DFT results

With linear response in r²SCAN, we obtain for VTiC$_{2}$ [P$\bar{3}$m1] (spin-orbit: if heavy) an electron-phonon coupling λ of 0.92.
With r²SCAN+rVV10, we obtain for GeSbSe [Cmm2] a formation energy of -0.10 eV per atom.
Calculations on TiTaO4 [P-421m] with r²SCAN+U yield a density of 7.10 g/cm³ and an energy above competing phases of -46 meV/atom.
Calculations on RhHoGe$_{2}$ [Immm] with r²SCAN, from the optical spectrum yield a plasma energy of the free electrons of 3.31 eV.